Q: What does DD-PBE0 on HSE06 geometries give for a pair made of a manganese-for-gallium substitution and an arsenic-for-nitrogen substitution (Mn_Ga–As_N) in wurtzite GaN (charge -1, spin 5/2, about C3v symmetry, nucleus: Ga with 4 N at 1.90 to 1.99 Å, 2.84 Å from the atom with the most spin, mean of 3 alike)?
A: The quadrupole coupling eQVzz/h of ⁶⁹Ga is 9.43 MHz and the net spin on the atom (in its Voronoi cell) is 0.008 electrons.

Q: What does r2SCAN on HSE06 geometries give for a pair made of a lithium-for-gallium substitution and an aluminum-for-gallium substitution (Li_Ga–Al_Ga) in beta-Ga2O3 (charge +1, spin 3/2, on the Ga site with 4 O at a mean 1.84 Å and the Ga site with 6 O at a mean 2.00 Å, about C1 symmetry, nucleus: Ga with 4 O at 1.82 to 1.89 Å, 3.64 Å from the atom with the most spin) (remark: the ground state is unsure; the sign means little, as η is near 1)?
A: The quadrupole coupling eQVzz/h of ⁶⁹Ga is 21.0 MHz.